* FrZnBi [P-6m2], (11-20) surface, 11.7 Å film: HSE06 computed lowest direct bandgap 0.930 eV
* Ba2Sc2O5 [No. 123], titanium substitutional on scandium (Ti_Sc), 1 in 8: HSE06 computed largest gap near E_F 2.330 eV, computed energy of the lowest unoccupied state relative to the highest occupied state 0.000 eV
* Bi2AsS [R-3m]: PET-OMat-S (machine-learned potential) ΔH_f -0.04 eV per atom
* Cs2SiH6 [No. 225], (110) face, 8.9 Å film: HISS+SOC computed lowest direct bandgap 3.690 eV
* layered perovskite dipotassium tetrafluorozincate, (001) face, 13.0 Å film: HSE06 ⟨d_NN⟩ 2.222 Å, vertical distance between the film's topmost and bottommost nuclei 10.60 Å, shortest nearest-neighbor distance 2.007 Å
* Y2Fe3Al [No. 194], neutral hydrogen interstitial defect (H_i), 36-atom cell, from the pure elements: PBEsol energy of formation -0.83 eV
* VWGe4 [No. 123]: SevenNet-l3i5 (machine-learned potential) ΔH_f 0.01 eV per atom
* Ba2ZnAsSb [No. 11], selenium substitutional on arsenic (Se_As), 12.5% Se: r2SCAN (remark: doubtful: the moment doesn't fit the electron count, so bands are partly filled on this k-mesh) net spin magnetic moment per cell 0.822 μ_B, maximum spin magnetic moment on a single atom 0.034 μ_B
* Sc3GaCN [No. 164], cadmium substitutional on gallium (Cd_Ga), 1 in 6: r2SCAN (remark: doubtful: the k-mesh, or the interpolation on it, may be too coarse) c lattice constant 19.93 Å, change in average atomic volume 1.303 %
* Cd4Pt4Si3Ge [No. 6]: WC (remark: doubtful: it includes the strain energy of another functional's geometry) mixing enthalpy with respect to Pnma CdPtSi and Pnma CdPtGe -0.158 meV per atom
* monazite-type calcium selenate, neutral oxygen vacancy (V_O) (site 1 of 4), 24-atom cell: B3LYP computed largest gap near E_F 5.261 eV, computed energy of the lowest unoccupied state relative to the highest occupied state 5.261 eV
* Sr2Pd2Ga, thin film exposing the (100) face, about 10 Å thick (on the ordered crystal's own axes), with Eu for the outermost Sr: PBEsol total magnetic moment per atom 1.40 Bohr magnetons per atom
* Ir3Zn2 [No. 166], mercury substitutional on zinc (Hg_Zn), 1 in 14: r2SCAN mean density of states in a window of roughly ±0.4 eV centred on E_F 0.666 states/eV per atom
* La5PSe4 [No. 139], (100) face, 8.5 Å film: HSE06 computed bandgap 0.00 eV
* Ba2SnBi2 [No. 36]: PBEsol lowest optical-branch frequency at the BZ center (negative for an imaginary mode) 24.77 cm-1
* Pb7S2Se2Te3 [P-1], (110) surface, 8.5 Å film: r²SCAN+rVV10 VBM depth below vacuum 4.92 eV